Calculated properties

Q: What does DFT-LDA give for LiTaO2 (space group P63/mmc)?
A: The hole mass (harmonic mean over directions) is 0.623 m_e, the shear modulus (Hill average) is 121.9 GPa, the Young's modulus (Hill average) is 299.5 GPa, the elastic constant C11 is 503.7 GPa and the elastic constant C12 is 127.2 GPa.

Task: estimate the r²SCAN result for YAg2GaS4 (space group I-4).
Answer: hole mass (harmonic mean over directions) 1.992 m_e

Q: What does r²SCAN give for SrPtO3 (space group Cmcm) (remark: doubtful)?
A: The hole mass (harmonic mean over directions) is 1.915 m_e.

Q: What does GGA-PBEsol give for ordered Ba0.5Sr0.5W0.5Mo0.5O4 (space group I-4)?
A: The hole mass (harmonic mean over directions) is 2.586 m_e, the shear modulus (Hill average) is 28.58 GPa, the Young's modulus (Hill average) is 74.98 GPa, the elastic constant C11 is 107.4 GPa, the elastic constant C12 is 58.95 GPa and the elastic constant C13 is 44.89 GPa.

Task: estimate the GGA-PBEsol result for PbMgSnSe3 (space group Imm2) (remark: doubtful: the gap is so narrow that the bands may be inverted).
Answer: hole mass (harmonic mean over directions) 0.170 m_e

Task: estimate the PBEsol+D3(BJ) result for ordered Cs0.5RbNa1.5Sb (space group R-3m) (remark: doubtful).
Answer: hole mass (harmonic mean over directions) 0.863 m_e

Task: estimate the MS0 result for Cs2Na2HfTe4 (space group C222).
Answer: hole mass (harmonic mean over directions) 1.035 m_e

Task: estimate the r2SCAN+D3(BJ)-ATM result for SrCaSn3O8 (space group Cm).
Answer: hole mass (harmonic mean over directions) 5.649 m_e, highest zone-centre vibration of the computed cell 630.9 cm⁻¹ and energy of mixing from Ca2Sn3O8 and Sr2Sn3O8 in the C2/m structure 5.681 meV/atom

Q: What does HSE give for Na2SnCd2Te4 (space group C2/m) (remark: doubtful)?
A: The hole mass (harmonic mean over directions) is 0.462 m_e.

Task: estimate the PBEsol+D3 result for Ag2GaBTeSe3 (space group P1).
Answer: hole mass (harmonic mean over directions) 0.241 m_e and energy of mixing from Ag2GaBSe4 and Ag2GaBTe4 in the I-4 structure 0.195 meV/atom

Task: estimate the r2SCAN-L result for aluminum vanadate (space group C2/m) (remark: doubtful).
Answer: hole mass (harmonic mean over directions) 3.298 m_e

Q: What does PBEsol+D3(BJ) give for Cd2HgSeTeS (space group C2)?
A: The hole mass (harmonic mean over directions) is 0.104 m_e and the energy of mixing from Cd2HgSeTe2 and Cd2HgSeS2 in the Imm2 structure is 2.850 meV/atom.

Q: What does r²SCAN give for AgCuSc2S4 (space group I-42m)?
A: The hole mass (harmonic mean over directions) is 1.304 m_e, the shear modulus (Hill average) is 13.05 GPa, the Young's modulus (Hill average) is 36.79 GPa, the elastic constant C11 is 85.13 GPa and the elastic constant C12 is 70.38 GPa.

Q: What does DFT-LDA give for BaSeWO6 (space group P3) (remark: doubtful)?
A: The hole mass (harmonic mean over directions) is 3.666 m_e.

Q: What does r²SCAN give for Na2CaPbCl6 (space group R3) (remark: doubtful)?
A: The hole mass (harmonic mean over directions) is 7.213 m_e.

Task: estimate the r2SCAN+D3(BJ)-ATM result for ordered Cs0.5K0.5NbO3 (space group R3m) (remark: doubtful).
Answer: hole mass (harmonic mean over directions) 1.937 m_e